DFT results

r²SCAN gives Ce5Hf2O12 (C2/m) (remark: the magnetic order is undecided) a magnetic moment of 0.00 Bohr magnetons per atom.

r2SCAN+U gives Cu$_{32}$Cd$_{15}$FeO$_{64}$ (I$\bar{4}$) (remark: the magnetic order is undecided) a magnetic moment of 0.04 Bohr magnetons per atom.

r2SCAN+U gives La$_2$NiIrO$_6$ (P2$_1$/c) a magnetic moment of 0.10 Bohr magnetons per atom.

r2SCAN+rVV10 gives La$_2$PSe (R$\bar{3}$m) a magnetic moment of 0.00 Bohr magnetons per atom.

r2SCAN+rVV10 gives Ca$_5$PbGe$_2$ (I4/mcm) a magnetic moment of 0.00 Bohr magnetons per atom.

r2SCAN+rVV10 gives Cu$_2$HgGeTeSe$_3$ (Cm) a magnetic moment of 0.00 Bohr magnetons per atom.

r²SCAN gives Pd$_4$GaSi (Pnma) a magnetic moment of 0.00 Bohr magnetons per atom.

r²SCAN predicts that Ru3Ge (P4/mmm) has a magnetic moment of 0.00 Bohr magnetons per atom.

r²SCAN gives Ni$_2$TiGe (Fm$\bar{3}$m) a magnetic moment of 0.00 Bohr magnetons per atom.

r2SCAN+rVV10 gives Zn4Se3S (I-42m) a magnetic moment of 0.00 Bohr magnetons per atom.

PBE0 predicts that CaZnF$_4$ (I4$_1$/a) has a magnetic moment of 0.00 Bohr magnetons per atom.

r²SCAN gives Mo$_3$NiB$_3$ (Cmcm) a magnetic moment of 0.00 Bohr magnetons per atom.

vdW-DF3-opt2 gives Ta$_2$PtSe$_7$ (C2/m) a magnetic moment of 0.00 Bohr magnetons per atom.

r²SCAN predicts that CuBeGaSe$_3$ (Cc) has a magnetic moment of 0.00 Bohr magnetons per atom.

r²SCAN predicts that CrHf$_{15}$N$_8$ (Imm2) has a magnetic moment of 0.00 Bohr magnetons per atom.

r²SCAN predicts that Sc$_{16}$MnAl$_{47}$ (I4/mmm) has a magnetic moment of 0.06 Bohr magnetons per atom.

HSE06 predicts that Ba$_4$ZrTi$_3$O$_{12}$ (I4mm) has a magnetic moment of 0.00 Bohr magnetons per atom.

r²SCAN gives Li$_8$Ta$_7$VO$_{24}$ (P1) a magnetic moment of 0.00 Bohr magnetons per atom.

r²SCAN predicts that Rb3ScV2O8 (P-3m1) has a magnetic moment of 0.00 Bohr magnetons per atom.

optB86b-vdW predicts that NdTe$_2$Se (Cmcm) (remark: 4f moments left out) has a magnetic moment of 0.00 Bohr magnetons per atom.

r²SCAN gives CdMnAl4Se8 (P-4) a magnetic moment of 0.00 Bohr magnetons per atom.

r²SCAN gives Ag4Zn3Al2 (P-1) a magnetic moment of 0.00 Bohr magnetons per atom.

r2SCAN+rVV10 predicts that Ce$_4$OsIr (C2/c) (remark: the magnetic order is undecided) has a magnetic moment of 0.59 Bohr magnetons per atom.

HSE06 gives InGaSeS (P-3m1) a magnetic moment of 0.00 Bohr magnetons per atom.

r2SCAN+rVV10 gives PbZrO$_4$ (I4$_1$/a) a magnetic moment of 0.00 Bohr magnetons per atom.

r²SCAN gives PrNiGa (Pnma) (remark: 4f moments left out) a magnetic moment of 0.00 Bohr magnetons per atom.

PBEsol predicts that L21 YPd$_2$In has a magnetic moment of 0.00 Bohr magnetons per atom.

HSE06 predicts that ScVO$_4$ (P2/c) has a magnetic moment of 0.00 Bohr magnetons per atom.

HSE06+D3 predicts that Sn$_3$S$_4$ (C2/m) has a magnetic moment of 0.00 Bohr magnetons per atom.

r²SCAN predicts that rocksalt LaP has a magnetic moment of 0.00 Bohr magnetons per atom.

r²SCAN gives ScCrB$_4$ (Pbam) a magnetic moment of 0.00 Bohr magnetons per atom.

r²SCAN gives Ga$_2$SiS (I$\bar{4}$2d) a magnetic moment of 0.00 Bohr magnetons per atom.